Calculated properties

## tetragonal Ge5Si4Sn (I-4, tetragonal), uniaxial strain ε = -1% along [001]
optB86b-vdW results
hole effective mass m_h* harmonically averaged over directions: 0.135 mₑ

## tetragonal cobalt(II) niobate (P42/mnm, tetragonal)
DFT (PBE) results
remark: doubtful
hole effective mass m_h* harmonically averaged over directions: 3.419 mₑ

## rhombohedral HfSSe (R3m, rhombohedral), uniaxial strain ε = +2% along [1-100]
PBE+D3(BJ) results
hole effective mass m_h* harmonically averaged over directions: 0.348 mₑ

## cubic AgBa2Sb (Fm-3m, cubic), -1% equibiaxial strain in (110)
DFT (PBE) results
remark: doubtful: the gap is so narrow that the bands may be inverted
hole effective mass m_h* harmonically averaged over directions: 0.202 mₑ

## matlockite-type BaClF (P4/nmm, tetragonal), uniaxial strain ε = +1% along [110]
AM05 results
hole effective mass m_h* harmonically averaged over directions: 1.579 mₑ
strain-induced change in total energy: 0.299 meV/atom
stress along the uniaxial loading direction (positive for tension): 0.460 GPa

## In4TeSe2S (P3m1)
PBE+D3(BJ) results
remark: doubtful: the gap is so narrow that the bands may be inverted
hole effective mass m_h* harmonically averaged over directions: 0.188 mₑ

## Al2Ga2P2AsSb (Cm), -0.5% biaxial strain in the (100) plane
DFT (PBEsol) results
hole effective mass m_h* harmonically averaged over directions: 0.193 mₑ
strain-induced change in total energy: 0.620 meV/atom
mean in-plane stress σ_∥ (positive = tensile): -0.800 GPa

## monoclinic Ge4SSe2Te (Pm, monoclinic)
rev-vdW-DF2 results
hole effective mass m_h* harmonically averaged over directions: 0.525 mₑ

## rhombohedral Co3InO6 (R3, rhombohedral)
DFT-LDA results
hole effective mass m_h* harmonically averaged over directions: 3.804 mₑ

## orthorhombic GeHf3O8 (Cmmm, orthorhombic), P = 6 GPa
r2SCAN meta-GGA results
remark: doubtful
hole effective mass m_h* harmonically averaged over directions: 0.859 mₑ

## cubic rubidium silicofluoride
DFT (PBE) results
remark: doubtful
hole effective mass m_h* harmonically averaged over directions: 8.277 mₑ

## rhombohedral CdMgO6Sn2 (R3, rhombohedral)
DFT-LDA results
hole effective mass m_h* harmonically averaged over directions: 2.171 mₑ

## tetragonal HfO6SnSr2 (P4/mbm, tetragonal)
MS2 results
remark: doubtful
hole effective mass m_h* harmonically averaged over directions: 1.859 mₑ

## trigonal Cl6PbSi (P312, trigonal), sheared by +0.75% between the [11-20] and [0001] axes
r2SCAN meta-GGA results
remark: doubtful
hole effective mass m_h* harmonically averaged over directions: 2.829 mₑ

## trigonal AlCu2O4Sc (P-3m1, trigonal)
vdW-DF-C09 results
remark: doubtful
hole effective mass m_h* harmonically averaged over directions: 1.157 mₑ

## trigonal Nb2O6Sn (P-3m1, trigonal), P = 6 GPa
DFT (PBEsol) results
hole effective mass m_h* harmonically averaged over directions: 1.432 mₑ

## orthorhombic Ba2BiNbO6 (Pmm2, orthorhombic)
r2SCAN meta-GGA results
remark: doubtful
hole effective mass m_h* harmonically averaged over directions: 1.005 mₑ

## rhombohedral Ge2N4Zr (R3m, rhombohedral)
DFT (PBEsol) results
remark: doubtful
hole effective mass m_h* harmonically averaged over directions: 1.276 mₑ

## MgZn2In2O6 (R3m), +0.8% biaxial strain in the (0001) plane
TPSS results
remark: doubtful
hole effective mass m_h* harmonically averaged over directions: 1.401 mₑ

## orthorhombic MoO9W2 (Cmmm, orthorhombic), uniaxial strain ε = -1% along [100]
DFT (PBE) results
remark: doubtful: the gap is so narrow that the bands may be inverted
hole effective mass m_h* harmonically averaged over directions: 1.889 mₑ

## tetragonal CdSe2Zn (P-4m2, tetragonal), +3% equibiaxial strain in (001)
r2SCAN meta-GGA results
remark: doubtful: the result may have an error that comes from the set-up or the analysis
hole effective mass m_h* harmonically averaged over directions: 0.364 mₑ

## tetragonal CdLi2Se4Si (I-4, tetragonal)
GLLB-SC results
remark: doubtful
hole effective mass m_h* harmonically averaged over directions: 1.014 mₑ

## trigonal Al2O6ScY (P-3m1, trigonal)
DFT-LDA results
hole effective mass m_h* harmonically averaged over directions: 1.124 mₑ

## BiSbO4 (Cmmm), on the lattice of BiVO4
r2SCAN meta-GGA results
hole effective mass m_h* harmonically averaged over directions: 0.674 mₑ

## rhombohedral AlInSb2 (R3m, rhombohedral), +0.75% equibiaxial strain in (0001)
DFT (PBE) results
hole effective mass m_h* harmonically averaged over directions: 0.072 mₑ

## orthorhombic BiO6Pb2Ta (Amm2, orthorhombic), +2.4% equibiaxial strain in (001)
DFT-LDA results
hole effective mass m_h* harmonically averaged over directions: 0.616 mₑ

## monoclinic GeN8Si5 (Pm, monoclinic)
DFT (PBE) results
hole effective mass m_h* harmonically averaged over directions: 1.107 mₑ

## rhombohedral BaCl2F2Sr (R-3m, rhombohedral)
vdW-DF-C09 results
remark: doubtful
hole effective mass m_h* harmonically averaged over directions: 3.711 mₑ

## SrSnTi2O6 (Amm2)
SCAN results
remark: doubtful
hole effective mass m_h* harmonically averaged over directions: 1.635 mₑ

## monoclinic CdHg2Te3 (C2, monoclinic)
DFT (PBEsol) results
hole effective mass m_h* harmonically averaged over directions: 0.524 mₑ

## HfTiO4 (I-4m2), -2.4% biaxial strain in the (001) plane
r2SCAN meta-GGA results
hole effective mass m_h* harmonically averaged over directions: 3.350 mₑ

## Ba3AlAs3 (Cmce), +4.5% biaxial strain in the (001) plane
DFT (PBEsol) results
hole effective mass m_h* harmonically averaged over directions: 0.639 mₑ
mean in-plane stress σ_∥ (positive = tensile): 2.982 GPa